The etch step (*O)3Si(OH) + HCl(g) → (*O)2SiCl(OH) + *OH (HCl breaking the Si-O back bond) on amorphous SiO2 with an OH coverage of 4.1 nm⁻² (four-coordinate silicon site, initial bond distances to oxygen 1.60, 1.63, 1.64 and 1.64 Å, 1.45 nm² cell) was studied in RPBE//r2SCAN+rVV10 (remark: r2SCAN+rVV10 missed its lab check on barriers; one patch of a glass that a learned potential made; one site of one small amorphous model; the surface is metastable, as it has a lower form), where its E(TS) − E(adsorbed state) equals 1.44 eV, its transition-state energy vs. reactants at infinite separation equals 1.41 eV and its backward reaction barrier equals 1.29 eV. Within LAK, the La-for-Ru substitution in a metal-insulator-metal structure (Ru(0001) electrodes, amorphous SiO2, 1.1 excess O per nm²) (1.2 Å from the outermost atomic plane of the electrode at interface 1, coordinated by 1 O and 9 Ru, 10.5×10¹³ cm⁻²) (remark: one site in one model; the defect moves or rebonds away from this site; another form of the defect shifts it differently; only its sign was checked against measurements) is found to have a shift in electron barrier height (positive if the EWF increases) of -0.70 eV. Within r2SCAN+rVV10, a short-circuited TaC(111)/Al0.67Sc0.33N(0001)/TaC(111) capacitor with a wurtzite film and Ta-terminated electrodes (t = 8 cation layers, cation-ordered alloy (minority species in zigzag chains), TaC (B1) strained to lattice-match the film, abrupt monodomain model, P directed toward this interface) (remark: not checked against measurements) is found to have an interfacial Sc–Ta contact density (Sc in the film, Ta in the electrode) of 10.9 per nm², a shortest contact distance between film Sc and electrode Ta atoms of 3.06 angstrom and an avg. contact length, film Sc to electrode Ta of 3.06 angstrom. HfO2(-111) in the monoclinic phase, hydroxylated, with 2.3 atop and 2.3 bridge-site OH per nm² and 4.6 OH per nm² exchanged for Br (A = 1.31 nm² per surface cell) was studied in HSE06//r2SCAN+rVV10, where its vacuum level offset between the modified and unmodified surfaces (modified minus unmodified), referenced to the bulk-like region of the slab equals 1.13 eV. Within PBEsol, Si_Al at the Σ3 (111)[1-10] STGB in CsCl-type RhAl (solute coverage of one atom per 0.61 nm²) (remark: not checked against measurements) is found to have an E_seg at the most stable segregation site, relative to a substitutional site in bulk RhAl (negative if bound) of -0.61 eV. gaseous HNC (name: hydrogen isocyanide) was studied in binary-encounter-Bethe (BEB) theory on Hartree-Fock orbitals with an ωB97M-V threshold (remark: not checked against measurements), where its Maxwellian-averaged ionization rate coefficient at an electron temperature of 2 eV equals 3.7e-17 m³/s, its Maxwellian-averaged ionization rate coefficient at an electron temperature of 3 eV equals 4.4e-16 m³/s, its Maxwellian-averaged ionization rate coefficient at an electron temperature of 5 eV equals 3.6e-15 m³/s and its Maxwellian-averaged ionization rate coefficient at an electron temperature of 10 eV equals 2.2e-14 m³/s. An In atom (bonded to 5 O at 2.05 to 2.30 Å) in a-In-Ga-O (cation ratio In:Ga = 3:1) (quenched structure 4, no defects) was studied in r2SCAN (remark: such values missed their lab check, which had only other elements; a learned potential made the glass), where its ¹¹⁵In NQCC (C_Q) equals -148 MHz and its ηQ equals 0.20. Within r2SCAN, ZnO in the P63mc structure containing 5.9×10²⁰ antimony impurities per cubic centimeter on 1.39% of the zinc lattice positions (ordered neutral dopants, r2SCAN lattice parameters of the pristine host, site symmetry 3m, spin-orbit coupling neglected) (remark: not checked against measurements; another form is close in energy, and other methods may prefer it) is found to have an EF − EC of 0.633 eV. Mn_i in 4H-silicon carbide (P6_3mc) (at the energy minimum of the migration path) was studied in r2SCAN (remark: not checked against measurements), where its relaxation volume for q = +2, EF at the VBM equals 12.5 Å^3 and its defect relaxation volume in charge state +2 at EF = E_CBM equals 13.3 Å^3. MgZn2-type Os2Sc was studied in HSE06 (remark: not checked against measurements), where its SF, summed over both spins equals 26.3 Å⁻², its ⟨vF⟩ equals 4.05 ×10⁵ m/s and its N(EF) equals 0.759 states/(eV atom). Interstitial Rh in beta-Si3N4 (P63/m) (charge -1) was studied in r2SCAN (remark: such values missed their lab check; the frozen core may make Si's shifts 10 to 20% too large), where its Si 2p binding energy shift relative to defect-free bulk in the initial-state approximation (single atom 2.5 Å from the defect centre) equals -0.62 eV, its Si 2p binding energy shift relative to defect-free bulk in the initial-state approximation (single atom 2.6 Å from the defect centre) equals -0.47 eV, its Si 2p binding energy shift relative to defect-free bulk in the initial-state approximation (single atom 2.7 Å from the defect centre) equals -0.37 eV, its initial-state contribution to the Si 2p XPS binding-energy shift from the pristine crystal, averaged over 2 atoms 3.0 Å from the defect centre equals -0.43 eV, its Si 2p binding energy shift relative to defect-free bulk in the initial-state approximation (single atom 3.1 Å from the defect centre) equals -0.40 eV and its initial-state contribution to the Si 2p XPS binding-energy shift from the pristine crystal, averaged over 2 atoms 3.9 Å from the defect centre equals -0.50 eV. Within RPBE on rescaled r2SCAN geometries, a freestanding 1.04-nm-thick (100)-oriented thin film of ruthenium aluminide (Pm-3m) (thickness 7 atomic layers, two Al-terminated surfaces, plus an ordered top-side N adlayer, areal density 5.6 at./nm²) is found to have an electronic density of states D(EF) per atom of the conducting material of 0.303 states/(eV atom). F_O-N_O in bixbyite indium(III) oxide (Ia-3) (charge +1, spin 1/2, about C1 symmetry, nucleus: In with 5 O at 2.13 to 2.26 Å and 1 N at 2.20 Å, 2.2 Å from the atom with the most spin) was studied in r2SCAN on HSE06 geometries (remark: the isotropic part lacks core polarization), where its isotropic hyperfine coupling constant a_iso for ¹¹⁵In equals -153 MHz and its anisotropic ¹¹⁵In hyperfine interaction constant b (A∥ = a + 2b) equals -3.75 MHz. the reaction Rh(C2H4)2(acac)* + O* → Rh(CH3C(O)CHC(CH2)O)(C2H4)2* + OH* on Rh(111) (acac: acetylacetonate) was studied in rev-vdW-DF2, where its C-H bond length in the transition state (breaking bond) equals 1.44 angstrom, its H-O bond length in the transition state (forming bond) equals 1.18 angstrom, its absolute value of the transition-state imaginary frequency, frozen slab equals 1151 cm-1, its net atomic Bader charges summed over the adsorbate in the transition state equals -0.90 e and its zero-point vibrational energy correction to the forward reaction barrier equals -0.14 eV. Within HSE06 on r2SCAN geometries, an O atom (bonded to 1 In, 1 Ga and 1 Zn; to 1 In, 2 Ga and 1 Zn without the defect; 2.74 Å from the defect) at an O vacancy (charge +2; the missing O was bonded to 2 Ga and 1 Zn; nearest metals Zn at 1.9 Å, Ga at 2.1 Å, Ga at 2.7 Å, In at 3.6 Å and Ga at 3.8 Å) in amorphous InGaZnO4 (remark: such values missed their lab check; a learned potential made the glass; includes a lasting rearrangement of the glass) is found to have a ¹⁷O QCC (C_Q) of -3.48 MHz. Within r2SCAN+rVV10//rev-vdW-DF2, oxygen-assisted activation HF* + O* → OH* + F* on Mo(110) precovered with 6.2 O per nm² (lateral cell area: 1.12 nm²) (remark: the same calculation in rev-vdW-DF2 missed its lab check on clean surfaces' barriers) is found to have a ΔE‡ from the separately adsorbed reactants of 0.07 eV, an Ea,rev (from separately adsorbed products) of 0.87 eV and a ΔETS relative to the clean surface (gas-phase reference for both) of 0.26 eV. Within harmonic transition-state theory on r2SCAN+rVV10//rev-vdW-DF2, the dissociation of cyclo[C(CH2CH3)(SiI)CHCHCHCH]* into cyclo[C(CH2CH3)(Si)CHCHCHCH]* and I* on the Si-terminated IrSi(011) surface (axes b < a < c) (remark: the same calculation in rev-vdW-DF2 missed its lab check on barriers; the saddle has no imaginary mode on a rigid slab) is found to have a log10 kf(200 °C) in s⁻¹ of 10.2, a log10 kf(300 °C) in s⁻¹ of 10.5, a log10 kf(400 °C) in s⁻¹ of 10.8 and a 300 °C reverse rate constant per site at unit coverages, log10(k/s⁻¹) of 11.9. Within scalar-relativistic r2SCAN, an isolated N⁰–In⁰ atom pair (lowest state identified, spin-unrestricted SCF) is found to have an expectation value of the total spin-squared operator S² at r = 1.6 Å of 2.02, an expectation value of the total spin-squared operator S² at r = 1.8 Å of 2.03 and an expectation value of the total spin-squared operator S² at r = 2 Å of 2.05. Within RPBE//rev-vdW-DF2, the dissociation of adsorbed CH2NH2 into adsorbed CH2NH and H on Ru(10-11) is found to have an activation barrier relative to the adsorbed reactant of 0.95 eV. Within LAK, rock-salt tin arsenide (structure optimized with r2SCAN) is found to have a ρ₀ × λ, isotropic constant electron mean free path of 9.75 ×10⁻¹⁶ Ω m². γ-TiAl (P4/mmm) ((100) top surface, current in that plane and perpendicular to [010], single crystal with fully diffuse surfaces) was studied in r2SCAN + a Boltzmann size-effect model (remark: not checked against measurements; its bulk resistivity comes from a calculation that missed its lab check), where its film resistivity ρ at t = 5 nm, T = 295 K equals 34.3 uOhm cm, its film resistivity ρ at t = 10 nm, T = 295 K equals 29.2 uOhm cm and its film resistivity ρ at t = 20 nm, T = 295 K equals 26.5 uOhm cm. N on O's site in HfSiO4 (I41/amd) (charge 0, spin 1/2, about Cs symmetry, nucleus: O with 1 Si at 1.63 Å and 2 Hf at 2.11 to 2.28 Å, 2.82 Å from the atom with the most spin, mean of 2 alike) was studied in DD-PBE0 on HSE06 geometries, where its isotropic hyperfine interaction with the oxygen-17 nucleus equals -8.06 MHz, its ¹⁷O dipolar hyperfine coupling T (A∥ = a_iso + 2T) equals -3.68 MHz and its spin-up minus spin-down electron count in the atom's Voronoi cell equals 0.021 electrons. the aqueous species Fe(CH5N)(H2O)5³⁺ (octahedral, sextet, ligand bound by 1 amine N; ligand, in any protonation state: methylamine) was studied in B3LYP-D4/C-PCM with no outer waters, where its O–H bond length for the most positively charged H equals 0.974 angstrom, its ZPVE equals 501.1 kJ/mol and its number of atoms directly bonded to the iron atom equals 6. Within rev-vdW-DF2, COH* → CO* + H* on the Al-terminated θ-CuAl2(001) surface (remark: not checked against measurements) is found to have a ΔrE for separately adsorbed species of -0.20 eV. a substrate-free Hf0.5Zr0.5O2 film 6 cation layers thick, cut parallel to the (001) plane of the tetragonal P42/nmc crystal (indices based on a 3.6 × 3.6 × 5.2 Å unit cell, alternating Hf/Zr layers, 2 substitution(s) of 2 F for one O per 26 Å² on each side) was studied in LDA on r2SCAN+rVV10 geometries (remark: not checked against measurements; the film left that phase as it relaxed, and what it became depends on the search), where its slab excess energy over the bulk crystal and isolated HF and H2O at 0 K, divided by the combined area of both faces equals -1.426 J/m², its total energy referenced to the monoclinic (P21/c) bulk crystal and isolated HF and H2O at T = 0 K equals -295.6 meV per cation, its ΔE_rxn per O exchanged for 2 F (clean-slab reference, HF consumed, H2O formed, negative if favored) equals -2.503 eV and its absolute electrostatic potential energy difference between the vacuum regions on either side of the slab equals 0.01 eV. Within optB88-vdW//rev-vdW-DF2, NO on CsCl-type RuSi(110) with mixed Ru/Si termination (lateral cell area: 0.97 nm²) (remark: not checked against measurements) is found to have an integral adsorption energy per adsorbate at 12.3 nm⁻² (negative if bound) of -1.31 eV. substitutional F at the O site in a-InGaZnO with In:Ga:Zn = 2:1:1 (O site, original bond lengths 1.97 Å (Zn) and 2.16, 2.18, 2.26 Å (In), Fermi energy at the CBM, relative to ½F2 and ½O2) was studied in HSE06 (remark: a learned potential made the glass; not checked against measurements; one site in one model), where its defect formation energy, q = +1 equals -1.25 eV and its defect formation energy, q = -1 equals 0.28 eV. Sc on Si's site in diamond cubic Si (Fd-3m) (net spin 1 μB at charge 0 and 0 μB at charge -1) was studied in HSE06 (remark: from an extrapolated curve; such barriers missed their lab check, and real ones can be far lower), where its classical hole trapping barrier from configuration-coordinate potential energy curves, defect charge -1 before capture equals 0.02 eV and its hole capture barrier from Marcus theory (initial charge state -1) equals 0.02 eV. a 2-atom Ni cluster on θ-TaN(0001), with a full layer of NH in the places of the next N was studied in PBEsol (remark: an idealized termination; the same calculation in r2SCAN+rVV10 missed its lab check; reactions weren't searched for, so a lower one may exist), where its energy of the configuration with broken surface bonds relative to the lowest-energy intact one equals -1.86 eV. Within ωB97M-V//ωB97X-D3(BJ), gaseous AlMeBr (name: bromo(methyl)aluminium) is found to have a first adiabatic ionization energy of 6.73 eV. Within TASK, V_O near the interfaces of SiO2 on polar-terminated GaN (5.9 Å from the N-face GaN (000-1) interface (interface 2) into the amorphous SiO2, bonded to 2 Si) (remark: one site in one model; a metastable level in HSE06; includes a wider rearrangement of the stack; not converged with the cell's size; the same calculation in HSE06 missed its lab check) is found to have a (+2/+1) charge transition level above the VBM of GaN of 2.34 eV and a (+1/0) charge transition level above the VBM of GaN of 2.10 eV. Within scalar-relativistic PBE0, an isolated Nb⁰–Xe⁰ atom pair (most stable electronic state found, E = 0 for the dissociated atoms) (remark: not checked against measurements) is found to have a two-body interaction energy at 2.4 Å separation of 0.926 eV, a two-body interaction energy at 2.6 Å separation of 0.234 eV, a two-body interaction energy at 2.8 Å separation of -0.013 eV and a two-body interaction energy at 3 Å separation of -0.077 eV.